Computed values

At the r²SCAN level, a Ga atom (bonded to 4 O; 2.92 Å from the defect) at an O vacancy holding one H (charge +1; as H on metal; the missing O was bonded to 2 In and 1 Ga; nearest metals In at 2.0 Å, In at 2.2 Å, Ga at 2.9 Å, Ga at 3.1 Å and Zn at 3.2 Å) in amorphous InGaZnO4 of low density (5.53 g/cm³) (remark: not checked against measurements; a learned potential made the glass; without the cell's charged background, about 0.2 eV higher per unit of positive charge; with the core hole its sign may differ) shows a Ga 1s BE shift (initial state only) vs. mean Ga BE of the defect-free film of -0.11 eV and an initial-state Ga 1s core-level binding energy shift relative to the same atom in the defect-free structure of -0.06 eV.

At the r²SCAN level, a Ga atom (bonded to 5 O; 3.46 Å from the defect) at interstitial H (charge -1; as H on metal; nearest metals Ga at 1.6 Å, Ga at 2.8 Å, Ga at 2.9 Å, Ga at 3.0 Å and Ga at 3.2 Å) in amorphous Ga2O3 (remark: not checked against measurements; a learned potential made the glass; usually not the lowest form at this charge; without the cell's charged background, about 0.2 eV higher per unit of positive charge; with the core hole its sign may differ) shows a Ga 1s BE shift (initial state only) vs. mean Ga BE of the defect-free film of -0.04 eV and an initial-state Ga 1s core-level binding energy shift relative to the same atom in the defect-free structure of -0.27 eV.

According to r²SCAN, a Ga atom (bonded to 5 O; to 4 O without the defect; 3.40 Å from the defect) at interstitial H (charge -1; as H on metal; nearest metals Ga at 1.6 Å, Ga at 2.5 Å, In at 2.7 Å, Ga at 2.9 Å and Ga at 3.4 Å) in amorphous multicomponent oxide with In, Ga and Zn cations in a mole ratio of 1:4:1 (remark: not checked against measurements; a learned potential made the glass; usually not the lowest form at this charge; without the cell's charged background, about 0.2 eV higher per unit of positive charge; with the core hole its sign may differ) has a Ga 1s BE shift (initial state only) vs. mean Ga BE of the defect-free film of -0.38 eV and an initial-state Ga 1s core-level binding energy shift relative to the same atom in the defect-free structure of -0.55 eV.

According to r²SCAN, a Ga atom (bonded to 4 O; 3.67 Å from the defect) at an O vacancy holding one H (charge -1; as H on metal; the missing O was bonded to 4 In; nearest metals In at 2.0 Å, In at 2.1 Å, In at 2.2 Å, In at 2.8 Å and Ga at 3.3 Å) in amorphous indium-gallium oxide (1:2 In:Ga) (remark: not checked against measurements; a learned potential made the glass; metals trap two of the electrons, and in HSE06 such forms are almost never as stable as charge +1; without the cell's charged background, about 0.2 eV higher per unit of positive charge; with the core hole its sign may differ) has a Ga 1s BE shift (initial state only) vs. mean Ga BE of the defect-free film of -0.25 eV and an initial-state Ga 1s core-level binding energy shift relative to the same atom in the defect-free structure of -0.17 eV.

At the r²SCAN level, a Ga atom (bonded to 4 O; 2.38 Å from the defect) at interstitial H (charge +1; as a hydroxyl; nearest metals Ga at 2.4 Å, In at 2.5 Å, Ga at 2.5 Å, Zn at 2.6 Å and Ga at 2.9 Å) in amorphous multicomponent oxide with In, Ga and Zn cations in a mole ratio of 2:2:1 (remark: not checked against measurements; a learned potential made the glass; without the cell's charged background, about 0.2 eV higher per unit of positive charge; with the core hole its sign may differ) shows a Ga 1s BE shift (initial state only) vs. mean Ga BE of the defect-free film of 0.29 eV and an initial-state Ga 1s core-level binding energy shift relative to the same atom in the defect-free structure of 0.04 eV.

According to r²SCAN, a Ga atom (neighbours O at 1.83, 1.87 and 1.94 Å; H at 1.56 Å; nearest metal Zn at 2.85 Å; 1.56 Å from the defect) at an O vacancy holding two H (charge 0; as two H on metals; the missing O was bonded to 3 Ga; nearest metals Ga at 1.6 Å, Ga at 2.2 Å, Ga at 3.1 Å, Zn at 3.2 Å and Ga at 3.3 Å) in amorphous gallium-zinc oxide (2:1 Ga:Zn) (remark: not checked against measurements; a learned potential made the glass; with the core hole its sign may differ) has a Ga 1s BE shift (initial state only) vs. mean Ga BE of the defect-free film of 0.31 eV and an initial-state Ga 1s core-level binding energy shift relative to the same atom in the defect-free structure of 0.24 eV.

According to r²SCAN, a Ga atom (bonded to 4 O; 3.32 Å from the defect) at an O vacancy holding one H (charge +1; as H on metal; the missing O was bonded to 2 Ga and 1 Zn; nearest metals Ga at 1.7 Å, Zn at 1.9 Å, Ga at 2.1 Å, Ga at 2.9 Å and In at 3.5 Å) in amorphous multicomponent oxide with In, Ga and Zn cations in a mole ratio of 1:3:2 (remark: not checked against measurements; a learned potential made the glass; without the cell's charged background, about 0.2 eV higher per unit of positive charge; with the core hole its sign may differ) has a Ga 1s BE shift (initial state only) vs. mean Ga BE of the defect-free film of 0.15 eV and an initial-state Ga 1s core-level binding energy shift relative to the same atom in the defect-free structure of -0.10 eV.

According to r²SCAN, a Ga atom (bonded to 4 O; 3.50 Å from the defect) at an O vacancy (charge 0; the missing O was bonded to 1 In, 2 Ga and 1 Zn; nearest metals In at 1.4 Å, Ga at 1.8 Å, Zn at 2.5 Å, Ga at 2.5 Å and Ga at 3.5 Å) in amorphous multicomponent oxide with In, Ga and Zn cations in a mole ratio of 1:2:1 (remark: not checked against measurements; a learned potential made the glass; with the core hole its sign may differ) has a Ga 1s BE shift (initial state only) vs. mean Ga BE of the defect-free film of -0.30 eV and an initial-state Ga 1s core-level binding energy shift relative to the same atom in the defect-free structure of 0.01 eV.